Computed values

Crystal & System & Method & Remark & Result \\
\hline
p(2×2) asymmetric-dimer reconstruction of clean Si(100) & surface Si atom (bonded to 3 Si, and to Cl of the adsorbate; 0.3 Å below the adsorbate-free surface's top heavy atom) beside reacted SiMe2Cl2 (split into C2H6ClSi (on Si) and Cl (on Si)), surface coverage 0.85 nm⁻² & r2SCAN ΔSCF on r2SCAN+rVV10 geometries & its lab check passed, but had no case like this; other products may be lower & Si 2p3/2 core ionization energy (relative to the vacuum level of the surface with no adsorbate, calibrated using one experimental peak) 105.11 eV; Si 2p3/2 BE shift from the substrate signal 0.86 eV; Si 2p3/2 initial-state shift vs. the substrate line 0.65 eV; Si 2p3/2 XPS shift due to final-state effects, measured from the substrate's own peak 0.21 eV \\
dehydrated amorphous SiO$_2$ with strained, exposed Si sites and 1.4 free OH/nm² & surface Si atom (bonded to 4 O and H; 1.5 Å below the adsorbate-free surface's top heavy atom) beside intact adsorbed SiHMe3, surface coverage 0.69 nm⁻² & PBEsol ΔSCF on r2SCAN+rVV10 geometries & its lab check passed, but had no case like this; one small patch, and a learned potential made the glass; the surface is metastable, as it has a lower form; at best metastable, as a reacted form is lower & Si 2p3/2 core ionization energy (relative to the vacuum level of the surface with no adsorbate, calibrated using one experimental peak) 108.99 eV; Si 2p3/2 BE shift from the substrate signal 0.42 eV \\